Calculated properties

1. orthorhombic MgGeN₂ in Pna2₁, (100)-oriented surface, t_film = 5.5 Å: PW91 (remark: doubtful: it includes the strain energy of another functional's geometry) surface energy 1.63 J/m^2